Computed values

| Formula | Symmetry | Case | Functional | Remark | Result |
|---|---|---|---|---|---|
| beta-bismuth tetratitanate | - | -1% uniaxial strain along [010] | HSE06 | - | calculated smallest direct gap 4.065 eV; energy relative to the unstrained cell 0.949 meV/atom; uniaxial stress, positive in tension -2.503 GPa |
| HfZr3N4 | Pm-3m | - | PBEsol | - | density of states within about 0.2 eV of the Fermi level 0.322 states/eV per atom; shear modulus (Hill average) 164.4 GPa; Young's modulus (Hill average) 411.0 GPa; elastic constant C11 612.0 GPa; elastic constant C12 105.4 GPa; elastic constant C44 122.2 GPa |
| tetragonal ZnMgSe₂ | P-4m2, #115 | +1.5% shear strain between [100] and [001] | PBEsol | - | energy relative to the unstrained cell 0.452 meV/atom; shear stress 0.396 GPa |
| rhombohedral GeSbSe₃ | R-3, #148 | - | MACE-MPA-0+D3(BJ) (machine-learned potential) | - | volume 26.5 Å³/atom |
| KNO2 | C2 | - | HSE06 | - | calculated smallest direct gap 4.574 eV |
| 2H-tantalum(IV) telluride | - | - | LDA | doubtful: it includes the strain energy of another functional's geometry | formation energy -0.30 eV/atom |
| Cs3NaW2O8 | P-3m1 | - | HSE06 | - | density 5.111 g/cm³; mean distance to the nearest neighbour 2.101 Å; lattice constant a 6.437 Å; lattice constant c 8.306 Å; mean distance from W to its 4 nearest neighbours 1.776 Å |
| tetragonal Ag₂CdI₄ (silver tetraiodocadmate) | I-42m, #121 | -1.2% biaxial strain in the (100) plane | r2SCAN | - | lattice constant c 12.56 Å; density 5.185 g/cm³; mean distance to the nearest neighbour 2.826 Å; shortest distance from Ag to its first shell of neighbours 2.841 Å; longest distance from Ag to its first shell of neighbours 2.844 Å; strain normal to the (100) plane 1.625 % |
| BaInAlTe4 | P4/nbm | - | r2SCAN | - | mean electronic relative permittivity 6.646; long-wavelength refractive index (mean over directions) 2.578 |
| trigonal CoIrYO₆ | P312, #149 | - | MACE-MPA-0 (machine-learned potential) | not the ground state | volume 12.2 Å³/atom |
| LiNbO3-type zinc tin trioxide | R3c, #161 | - | r2SCAN+D3(BJ) | - | lowest optical phonon at the zone centre (negative if imaginary) 113.1 cm⁻¹; mean electronic relative permittivity 4.295; long-wavelength refractive index (mean over directions) 2.072 |
| rhombohedral AgSr₂O₂Br | R-3m, #166 | - | SevenNet-l3i5 (machine-learned potential) | - | volume 23.8 Å³/atom |